DFT results

Compound & Symmetry & System & Method & Remark & Result \\
\hline
diamond cubic elemental silicon & - & Pt–Sb defect pair (Pt_Si–Sb_Si) & HSE06 & shallow levels aren't counted & most positive stable charge state 1 e; minimum stable charge -1 e \\
beta-Ga2O3 & C2/m & N on O's site next to Zr on Ga's site & HSE06 & N_O–Zr_Ga(+5) may not be converged; the host may rearrange around N_O–Zr_Ga(+5); shallow levels aren't counted & most positive stable charge state 5 e \\